Computed values

gas-phase dissociation SbH2(iPr)⁻ → SbH(iPr)⁻ + H / ωB97M-V//ωB97X-D3(BJ) (remark: not checked against measurements; the ion is at best metastable) / dissociation energy at 0 K: 0.94 eV
V_O near the m-ZrO2(001)/a-SiO2 interface, 1.5 Å into monoclinic ZrO2 from interface 1, site bonded to 3 Zr / HSE06 (remark: one site in one model; this method missed its lab check) / isotropic Zr-91 hyperfine coupling constant of the atom with the largest spin density, charge state -1: 61.8 MHz